DFT results

Compound; System; Functional; Remark; Result
supported Pt_2 cluster on bare GaN(10-10); most stable structure located, not reacted with the substrate; GGA-PBEsol; the same calculation in r2SCAN+rVV10 missed its lab check; "binding energy per atom relative to isolated adatoms (positive = bound) 0.30 eV; reaction energy for cluster(N) → cluster(N−1) + isolated adatom, all adsorbed 0.60 eV; formation energy per atom with respect to bulk metal 1.88 eV"
phosphosilicate glass with one P to eight Si (modelled as Si32P4O74); reaction P-O + NH3 → P-NH2 + H-O of one molecule with one P-O bond, at one 1.58 Å bond picked for a low product, with the attacked P bonded to 4 O, and the leaving O to 1 P and 1 Si at an angle of 147° to the bond; transition-state theory on r²SCAN+rVV10; "not checked against measurements; the glass is a bond-switching model; other bonds change too; the highest of 2 saddles; the H passes by way of another atom; includes the molecule's move from another atom, where it may react more easily; a higher saddle may lie on the way; no tunnelling or back reaction"; "log₁₀(k0/s⁻¹) at 25 °C, with the zero-point term absorbed into the prefactor k0 15.8; log₁₀ of the elementary-step rate constant in s⁻¹ once the molecule has reached the bond, at 400 °C 2.4; log₁₀(k0/s⁻¹) at 400 °C, with the zero-point term absorbed into the prefactor k0 14.5; log₁₀ of the elementary-step rate constant in s⁻¹ once the molecule has reached the bond, at 900 °C 7.2; log₁₀(k0/s⁻¹) at 900 °C, with the zero-point term absorbed into the prefactor k0 14.1"
gaseous CF3SF5; name: trifluoromethylsulfur pentafluoride; PBE0-D3(BJ)//ωB97X-D3(BJ); this method's mean absolute error is over its lab check's limit; adiabatic EA 1.48 eV
amorphous In-Zn-O with In:Zn = 5:1; "hydroxyl's O at interstitial H (charge -1; with two electrons trapped on metals)"; r²SCAN; "such values missed their lab check; a learned potential made the glass; most sites may ionize in a larger cell; most sites include a lasting rearrangement of the glass; most sites are probably less stable than at charge +1"; "8-site mean of the magnitude of C_Q = eQV_zz/h for O-17 4.49 MHz; min abs(C_Q) of ¹⁷O over 8 sites 1.96 MHz; largest absolute ¹⁷O quadrupole coupling constant C_Q among 8 sites 6.64 MHz; ¹⁷O C_Q magnitude std. dev. (1σ, 8 sites) 1.47 MHz"
amorphous Ga-Zn-O with Ga:Zn = 5:1; "O atom (bonded to 3 Ga and 1 Zn; 3.35 Å from the defect) at interstitial H (charge -1; as a hydroxyl; nearest metals Ga at 2.3 Å, Ga at 2.4 Å, Ga at 2.4 Å, Ga at 2.9 Å and Ga at 3.0 Å)"; HSE06 on r²SCAN geometries; "such values missed their lab check; a learned potential made the glass; metals trap two of the electrons, and in HSE06 such forms are almost never as stable as charge +1"; ¹⁷O quadrupole coupling constant (C_Q) 4.66 MHz
initially bare Cu(110), after adsorbing 2.8 F per nm²; reaction 1/2 F2(g) → F(surface), 0.72 nm² cell; rev-vdW-DF2//r²SCAN+rVV10; r2SCAN+rVV10 missed its lab check; "average ΔE of reaction over the coverage range from zero to the present coverage -3.14 eV; interval-averaged reaction energy (coverage from 1.4/nm² to the current coverage) -3.13 eV"
Si-I; substitutional rhodium impurity, atoms exchanged with reservoirs of the pure elements; HSE; "not converged with the cell's size; a hybrid suits this metal reservoir poorly; not checked against measurements"; E_form at the VBM (q = -1) 1.47 eV
amorphous HfF4; reaction HfI2* + F* + SiI4(g) → HfI3* + SiFI3(g) at a top Hf atom (originally bonded to 6 F), 1.39 nm² cell; RPBE//r²SCAN+rVV10; "not checked against measurements; a state may be metastable; one site of one small amorphous model"; reaction energy of the ligand's uptake 0.46 eV
gas-phase reaction Hf(OMe)4(py) → Hf(OMe)4 + pyridine; py: pyridine; a collision-limit estimate on ωB97M-V//PBE0-D3(BJ); not checked against measurements; "upper bound on log10(k∞/s⁻¹) at 200 °C 10.9; upper bound on log10(k∞/s⁻¹) at 300 °C 12.2; upper bound on log10(k∞/s⁻¹) at 400 °C 13.0"
bare Al(111); "C atom (bonded to H and 2 C; one of 5 alike) of intact adsorbed aniline, coverage 0.91 per nm²"; PBEsol ΔSCF on r²SCAN+rVV10 geometries; its lab check passed, but had no case like this; binding energy Eb of the carbon 1s level with respect to the Fermi energy after calibration to one experimental line 284.82 eV
Pca2_1 HfO2 (010) slab in vacuum (6 cation layers); c-axis polarization, NH-for-O substitution on both sides of the slab (1 per side, cell area 26 Å²); r²SCAN+rVV10; not checked against measurements; "interlayer spacing between cation layers 1 and 2 (numbered from the surface, averaged over both faces) 2.530 Å; interlayer spacing between cation layers 2 and 3 (numbered from the surface, averaged over both faces) 2.678 Å; interlayer spacing between cation layers 3 and 4 (numbered from the surface, averaged over both faces) 2.331 Å"
decomposition of adsorbed SiH3N(CH3)2 to adsorbed N(CH3)2 and adsorbed SiH3 on the Mo(110) surface; -; harmonic transition-state theory on RPBE//rev-vdW-DF2; it probably has a faster way to split; "log10 of the forward rate coefficient in s⁻¹ at 200 °C 9.3; log10 of the forward rate coefficient in s⁻¹ at 300 °C 10.1; log10 of the forward rate coefficient in s⁻¹ at 400 °C 10.6; log10 of the backward rate constant in site⁻¹ s⁻¹ at 300 °C and unit coverages 6.8; log10 of the reactive sticking coefficient at 300 °C 0.0"